Simulation summary

Sr2PtZn (Amm2) / DFT-LDA / V/N 26.2 A^3/atom
monoclinic intermetallic Nb10CoRh (C2/m) / SevenNet-l3i5 (machine-learned potential) / V/N 17.5 A^3/atom
KNaZn2As2 (P-3m1) / SOGGA / enthalpy of formation -0.36 eV/atom
tetragonal TaSi (tantalum silicide) (I41/amd) / MS2 / mean density of states in a window of roughly ±0.2 eV centred on EF 0.682 states/eV per atom / average Fermi velocity 4.843 10⁵ m/s
CdSnSe (P3m1) / HSE / mean density of states in a window of roughly ±0.2 eV centred on EF 0.289 states/eV per atom / average Fermi velocity 8.338 10⁵ m/s / isotropic shear modulus μ (Hill approximation) 17.84 GPa / isotropic Young's modulus in the Voigt–Reuss–Hill (VRH) scheme 46.73 GPa / C11 65.70 GPa / C12 17.24 GPa
Mg7HgO8 (Cmmm) / r²SCAN / enthalpy of formation -2.59 eV/atom
BaSrBiAsO6 (R3) / LC-ωPBE / V/N 13.8 A^3/atom
rhombohedral Sn2Pb3S2Se3 (R3m), (11-20) in-plane biaxial strain of -1.5%, no out-of-plane cell relaxation / HSE (remark: doubtful: the gap is so narrow that the bands may be crossed or inverted) / calculated minimum direct band gap 0.206 eV
orthorhombic AgK3Rb2O2Te (Pmm2) / HSE / enthalpy of formation -1.02 eV/atom
orthorhombic CGeSi6 (Amm2) / r²SCAN / V/N 17.7 A^3/atom
monoclinic LaAuSe2 (lanthanum gold selenide) (C2/m), -2% equibiaxial strain in (001) / GGA-PBEsol / calculated electronic band gap 0.79 eV
rhombohedral ordered Cd0.8Zn0.2Te (R3m) / GGA-PBEsol (remark: without LO-TO splitting) / highest optical phonon frequency at Γ 182 cm⁻¹